First-principles data

formula; space group; theory; computed direct band gap [eV]
Si₁₃C; Imm2; r²SCAN0; 1.245